Calculated properties

When K1 Rb1 Se1 [Pnma, #62] is calculated with the Bethe-Salpeter equation (on r2SCAN's bands), the S1 exciton binding energy (BSE) is 0.401 eV and the energy separation from S1 to the first bright excitonic state is 21 meV.

We ran the Bethe-Salpeter equation (on r2SCAN's bands) on β-SrCN2 [R-3m] and found that its S1 exciton binding energy (BSE) is 1.410 eV, its energy separation from S1 to the first bright excitonic state is 225 meV, its total oscillator strength density of the lowest-lying bright exciton is 0.14 per nm³, its lowest bright exciton oscillator strength for optimally polarised light is 0.2 per nm³ and its ΔEST is 642.9 meV.